First-principles data

At the DFT-r2SCAN level, BaPd4Ga8 (I4/mmm) shows a ħω_p (intraband, unscreened) of 4.27 eV, a smallest principal value of unscreened ħω_p of 3.30 eV, a lowest plasmon energy of 13.21 eV, a −Re(ε)/Im(ε) at a wavelength of 633 nm of 0.11, an opaque-surface solar absorptance α<sub>sol</sub> of 36 % and a T<sub>lum</sub> (film thickness 10 nm) of 18 %.